First-principles data

Task: estimate the RPA@PBEsol result for S4VW2 [C2/m, monoclinic] (remark: doubtful: it includes the strain energy of another functional's geometry).
Answer: E_form -0.76 eV atom⁻¹

Q: What does HSE06 give for AsCd2O6Y [R3, rhombohedral]?
A: The E_form is -1.82 eV atom⁻¹.